compound, space group, case, method, calculated gap between filled and empty levels [eV]
SrSi2, P4332, "Ga substituting for Si, 1 in 16", DFT (r2SCAN), 0.000